First-principles data

| compound | system | functional | remark | initial-state ΔBE(O 1s) vs. the O mean in the defect-free film [eV] | initial-state ΔBE(O 1s) vs. the same atom without the defect [eV] |
|---|---|---|---|---|---|
| amorphous InGaZnO4 | O atom (bonded to 2 In, 1 Ga and 1 Zn; 3.42 Å from the defect) at interstitial H (charge -1; as H on metal; nearest metals In at 1.8 Å, In at 1.9 Å, Ga at 3.1 Å, Ga at 3.2 Å and Zn at 3.4 Å) | DFT-r2SCAN | not checked against measurements; a learned potential made the glass; usually not the lowest form at this charge; includes a lasting rearrangement of the glass; without the cell's charged background, about 0.2 eV higher per unit of positive charge; with the core hole its sign may differ | 0.20 | 0.01 |